Simulation summary

When BaMgIn2Sn (No. 44) is calculated with r2SCAN, the calculated density is 5.66 g/cm³. When CaHfO3 (No. 140) is calculated with r2SCAN, the calculated density is 6.84 g/cm³. We ran r2SCAN on Ba2AgCuS2F2 (P-4m2) and found that its calculated density is 5.65 g/cm³. We ran r2SCAN+rVV10 on Ag2SnTe2 (No. 15) and found that its calculated density is 6.86 g/cm³.